First-principles data

compound & system & theory & metastable (2−/3−) triple acceptor level above the valence band [eV] & metastable (2−/3−) triple acceptor level below the conduction band [eV] \\
\hline
monoclinic HfO$_{2}$ & complex formed by a lutetium-for-hafnium substitution and a strontium-for-hafnium substitution & hybrid DFT (HSE06) & 1.45 & 4.23 \\